orthorhombic Pd3Te2 (Cmcm, #63) by DFT-r2SCAN → density of states within about 0.2 eV of the Fermi level 0.579 states/eV per atom
monoclinic SrLaAgSe3 (P21/m, #11) by DFT-PBEsol (remark: without LO-TO splitting) → top optical phonon 180 cm-1
rhombohedral CoNi2Zn(11-20) slab (R-3m, #166), t_film = 5.0 Å by DFT-PBEsol → calculated band gap 0.00 eV
orthorhombic SrAg2AlSe4(001) slab (I222, #23), t_film = 7.8 Å by DFT-r2SCAN → calculated band gap 0.00 eV
tetragonal Sr5SSe4(100) slab (I4/mmm, #139), t_film = 6.5 Å by DFT-HSE06 → calculated smallest direct gap 1.842 eV
monoclinic Ba3ZnInGe2 (C2/c, #15) by DFT (LDA) → density of states within about 0.4 eV of the Fermi level 0.581 states/eV per atom
tetragonal Ti4IrCo (P4/mmm, #123) by DFT-HSE06 → density of states within about 0.2 eV of the Fermi level 0.460 states/eV per atom, spin polarisation near the Fermi level 5.37 %, largest spin moment on one atom 1.613 μB
monoclinic K4ZnCdPbSn (Cm, #8) by PBEsol+D3 (remark: doubtful: it includes the strain energy of another functional's geometry) → energy of formation -0.15 eV/atom
C11b Cr2Al (I4/mmm, #139) by rev-vdW-DF2 → density of states within about 0.4 eV of the Fermi level 0.789 states/eV per atom
AgSn2Sb (R-3m), Bi substituting for Sn, 1 in 14 by BEEF-vdW (remark: doubtful: it includes the strain energy of another functional's geometry) → substitution energy 0.07 eV
triclinic Pt5Se6Te4 (P-1, #2), point defect P_Se (site 2 of 3), substitution level 1/12 by DFT-HSE06 (remark: doubtful: it includes the strain energy of another functional's geometry) → substitution energy 0.32 eV
stannite Cu2ZnSnSe4, point defect Si_Cu, 25% Si doping by SCAN → calculated widest gap near the Fermi level 0.594 eV, calculated gap between filled and empty levels 0.000 eV; vs lab value: undoped Cu2ZnSnSe4 (kesterite): band gap 1.0 eV (direct)